Calculated properties

cubic ordered Mg<sub>0.75</sub>Cd<sub>0.25</sub>Te (space group P-43m), Te<sub>Cd</sub> defect by r²SCAN+rVV10 with HSE06 band edges → (-1/-2) double acceptor level above the valence band 1.97 eV, (-1/-2) double acceptor level below the conduction band 0.79 eV
monoclinic Ag<sub>2</sub>InGaTe<sub>2</sub>Se<sub>2</sub> (space group C2), V<sub>Se</sub> defect by DD-RSH-CAM → (+2/0) transition level above the valence band 0.51 eV, (+2/0) transition level below the conduction band 0.96 eV
monoclinic LaAs<sub>2</sub>P<sub>3</sub> (space group P2<sub>1</sub>/m), V<sub>P</sub> defect, atomic position 2e: 0.28, 0.25, 0.93 by r²SCAN with HSE06 band edges → (0/-1) acceptor level above the valence band 0.02 eV, (0/-1) acceptor level below the conduction band 0.07 eV
Bi12GeO20 (space group I23), Pb on Bi's site by hybrid DFT (HSE06) → (+1/-1) transition level above the valence band 0.99 eV, (+1/-1) transition level below the conduction band 2.63 eV
bixbyite In2O3 (space group Ia-3), Zn on In's site next to interstitial F by hybrid DFT (HSE06) (remark: Zn_In–F_i can rearrange into a lower defect) → (-1/-2) double acceptor level above the valence band 1.69 eV, (-1/-2) double acceptor level below the conduction band 0.91 eV
La2MoO6 (space group I41/acd), La vacancy by r²SCAN with HSE06 band edges → (+3/+2) triple donor level above the valence band 0.49 eV, (+3/+2) triple donor level below the conduction band 3.51 eV, (+2/+1) double donor level above the valence band 1.18 eV, (+2/+1) double donor level below the conduction band 2.82 eV, (+1/0) donor level above the valence band 1.42 eV, (+1/0) donor level below the conduction band 2.58 eV
ε-gallium selenide, F<sub>Se</sub> defect, 2g site at (0, 0, 0.35) by r²SCAN+rVV10 with HSE06 band edges → (+1/0) donor level above the valence band 0.71 eV, (+1/0) donor level below the conduction band 1.13 eV, (0/-1) acceptor level above the valence band 0.81 eV, (0/-1) acceptor level below the conduction band 1.03 eV
monoclinic InAl<sub>2</sub>P<sub>3</sub> (space group Cc), V<sub>P</sub> defect, Wyckoff position 4a (0.14, 0.09, 0.39) by r²SCAN with HSE06 band edges → (+3/+1) transition level above the valence band 0.18 eV, (+3/+1) transition level below the conduction band 2.14 eV, (+1/0) donor level above the valence band 1.43 eV, (+1/0) donor level below the conduction band 0.89 eV, (0/-1) acceptor level above the valence band 1.52 eV, (0/-1) acceptor level below the conduction band 0.80 eV
2H-MoS2 (space group P63/mmc), F on S's site next to Se on S's site by hybrid DFT (HSE06) (remark: F_S–Se_S(0) has its parts in two layers) → (+1/0) donor level above the valence band 0.56 eV, (+1/0) donor level below the conduction band 0.87 eV
monoclinic CaIn<sub>2</sub>F<sub>8</sub> (space group C2/m), H<sub>i</sub> defect by DD-RSH-CAM → (+1/-1) transition level above the valence band 8.95 eV, (+1/-1) transition level below the conduction band 2.13 eV
cubic tungsten dinitride (space group Fd-3m), V<sub>N</sub> defect by DD-RSH-CAM → (+1/0) donor level above the valence band 1.81 eV, (+1/0) donor level below the conduction band 0.00 eV
orthorhombic disilicon dinitride oxide (space group Cmc2<sub>1</sub>), V<sub>O</sub> defect by r²SCAN with HSE06 band edges (remark: further charges may be stable) → (+2/0) transition level above the valence band 1.32 eV, (+2/0) transition level below the conduction band 5.29 eV, (0/-1) acceptor level above the valence band 5.72 eV, (0/-1) acceptor level below the conduction band 0.89 eV, (-1/-2) double acceptor level above the valence band 6.44 eV, (-1/-2) double acceptor level below the conduction band 0.16 eV
LaOS (space group Cmce), O vacancy by hybrid DFT (HSE06) → (+2/0) transition level above the valence band 0.38 eV, (+2/0) transition level below the conduction band 2.12 eV
alpha-Al2O3 (space group R-3c), Ca on Al's site next to Zr on Al's site by DFT (r2SCAN) → (+2/+1) double donor level above the valence band -0.30 eV, (+1/0) donor level above the valence band 0.09 eV, (0/-1) acceptor level above the valence band 5.81 eV, (-1/-2) double acceptor level above the valence band 6.99 eV
orthorhombic La<sub>2</sub>CuGaSe<sub>5</sub> (space group Cmc2<sub>1</sub>), V<sub>Se</sub> defect, Wyckoff position 4a (0, 0.31, 0.34) by hybrid DFT (HSE06) → (+2/0) transition level above the valence band 0.92 eV, (+2/0) transition level below the conduction band 0.48 eV
ilmenite-type ZnTiO3 (space group R-3), interstitial Ti by DD-RSH-CAM → (+4/+3) transition level above the valence band 3.31 eV, (+4/+3) transition level below the conduction band 2.75 eV, (+3/+2) triple donor level above the valence band 4.07 eV, (+3/+2) triple donor level below the conduction band 2.00 eV